Simulation summary

Calculations on the (110) RbMnP2O7 surface (P21/c, monoclinic) (O-terminated, with a half-occupied layer of Rb2O2 and Rb beneath, from the bulk band edges) with r2SCAN+U yield an electron affinity χ of 4.61 eV.